DFT results

| crystal | symmetry | case | functional | remark | result |
|---|---|---|---|---|---|
| θ-TaN | P-6m2 | (11-20) surface, 10.2 Å film | GGA-PBE | doubtful: it includes the strain energy of another functional's geometry | surface energy 3.12 J/m2 |
| HfSeTe | P3m1, no. 156 | V_{Te}[0] defect, supercell size: 27 atoms, reference: pure elements | MACE-MPA-0 (machine-learned potential) | doubtful: it includes the strain energy of another functional's geometry | ΔEf 1.80 eV |
| B4N3P | Cm, no. 8 | Si_{N} defect (site 2 of 3), 1-in-12 replacement | GGA-PBE | - | a 9.262 Å; b 2.741 Å; cell parameter along the c axis 4.927 Å; ⟨dNN⟩ (dopant site, 4-fold coordination) 1.912 Å; relative change in mean atomic volume 4.883 % |
| ZnSiN2 | R3m, no. 160 | Al_{Si} defect, ε_biaxial = -1.6%, strain plane (0001) in the ordered-cell basis, doping level 1/7 | r²SCAN | doubtful: it includes the strain energy of another functional's geometry | substitution energy E_sub -0.88 eV |
| Cd4SnSiO8 | F-43m | - | GGA-PBEsol | - | bulk modulus K 149 GPa |
| MgInAl10 intermetallic | C2/m, no. 12 | - | MACE-MPA-0 (machine-learned potential) | - | bulk modulus K 72 GPa |
| ordered InSe0.5S0.5 | R3m, no. 160 | 2D sheet, 2L | PBE+D3(BJ) | - | average nearest-neighbor distance 2.599 Å; vertical distance between the top and bottom atoms 13.47 Å; mean layer spacing 8.187 Å |
| W3MoO12 | P4 | - | HSE | - | computed largest Eg near the Fermi energy 1.700 eV; computed highest occupied to lowest unoccupied eigenvalue gap 1.700 eV |
| Sb | - | (0001) thin film, thickness ≈ 7 Å, As substituted for the outermost Sb | GGA-PBEsol | - | work function 5.02 eV |
| (100)-oriented ordered NiGe0.5Si0.5 surface | P2_1, no. 4 | film 4.6 angstroms in thickness | GGA-PBEsol | - | density of states within about 0.2 eV of the Fermi energy 0.417 states/eV per atom |
| ordered Mg0.75Zn0.25O | P2_1/m, no. 11 | P_{O} defect (next to 3 Mg and 3 Zn), 1-in-16 replacement | GGA-PBE | doubtful | total magnetization of the cell 0.249 μ_B; maximum local spin moment 0.063 μ_B |
| TiPdSi2 | Pmc21 | - | PET-OMAD-S (machine-learned potential) | - | softest optical mode frequency at q = 0 (negative if unstable) 92.09 cm^-1 |
| TaNb | Cmmm | - | GGA-PBEsol | - | density of states within about 0.2 eV of the Fermi energy 1.371 states/eV per atom; average Fermi velocity 5.404 10⁵ m/s |
| ordered BiSbS0.5Te2.5 | Cm, no. 8 | Ge_{Sb} defect (site 1 of 2), 1-in-6 replacement | revPBE+D3(BJ) | doubtful: it includes the strain energy of another functional's geometry | substitution energy E_sub 0.19 eV |
| tantalum niobium nitride Ta2NbN3 | P-6, no. 174 | W_{Nb} defect, 1-in-6 replacement | GGA-PBE | - | density of states within about 0.4 eV of the Fermi energy 0.167 states/eV per atom |
| Y3BiO4Cl4 | - | sheet | HSE06@PBE | doubtful | EA 2.22 eV |
| ordered Sn0.625Si0.375 | P-43m, no. 215 | - | BLYP | - | formation enthalpy 0.16 eV per atom |
| ordered CuInS0.5Se1.5 | C2, no. 5 | - | PET-MAD-S 1.6 (machine-learned potential) | - | G_VRH 21.87 GPa; E_VRH 58.55 GPa |
| cerium telluride CeTe3 | Cmcm, no. 63 | - | LDA | doubtful: it includes the strain energy of another functional's geometry | formation enthalpy -0.94 eV per atom |
| GaAlInB5N8 | Pm | - | PET-OMAD-S (machine-learned potential) | - | formation enthalpy -0.63 eV per atom |
| CuAu-ordered Al0.5In0.5As | P-4m2, no. 115 | (001) biaxial strain ε∥ = +2.4%, ordered-cell indexing | GGA-PBEsol | - | a 4.258 Å; cell parameter along the c axis 5.704 Å |
| indium nitride InN | - | (110) thin film, thickness ≈ 11 Å, Ga substituted for the outermost In | MS2 | - | IP 5.66 eV |
| gallium aluminum antimonide GaAl2Sb3 | P3m1, no. 156 | Sn_{Sb} defect (next to 1 Al and 3 Ga), 1-in-12 replacement | r²SCAN | - | computed largest Eg near the Fermi energy 0.826 eV; computed highest occupied to lowest unoccupied eigenvalue gap 0.000 eV |
| Sn3S5Se | P3m1, no. 156 | As_{S} defect (site 5 of 5), 1-in-20 replacement | PBE+D3(BJ) | - | substitution energy E_sub 2.01 eV |
| (001)-oriented FeB-type MnB surface | Pnma, no. 62 | film 6.2 angstroms in thickness | GGA-PBE | - | net spin moment 0.84 Bohr magnetons per atom |
| PtMo3Te4Se4 | Pm | - | r2SCAN+rVV10 | - | density of states within about 0.4 eV of the Fermi energy 0.336 states/eV per atom |
| double perovskite Ba2MnMoO6 | - | Rb_{Ba} defect, 12.5% Rb substitution | r²SCAN | - | a 8.140 Å; ⟨dNN⟩ (dopant site, 12-fold coordination) 2.924 Å; relative change in mean atomic volume -1.700 % |
| lead fluoride PbF4 | I4/mmm, no. 139 | V_{F}[0] defect (1-fold site), 25-atom supercell | LDA | - | total magnetization of the cell 0.926 μ_B; maximum local spin moment 0.241 μ_B |
| beryllium cadmium tin phosphide BeCdSn2P4 | I-4, no. 82 | (100)-oriented surface, film 11.3 angstroms in thickness | PBE+D3 | doubtful: it includes the strain energy of another functional's geometry | surface energy 0.97 J/m2 |
| (11-20)-oriented ordered Mg0.5Zn0.5Se surface | R3m, no. 160 | film 12.2 angstroms in thickness | HSE | - | EA 3.39 eV |
| Co2NiSi6 | P-3m1 | (10-10) surface, 13.2 Å film | r²SCAN | doubtful: it includes the strain energy of another functional's geometry | surface energy 2.08 J/m2 |
| tantalum oxide Ta2O5 | Pbam, no. 55 | Zr_{Ta} defect, 1-in-8 replacement | GGA-PBEsol | - | total magnetization of the cell 0.998 μ_B; maximum local spin moment 0.124 μ_B |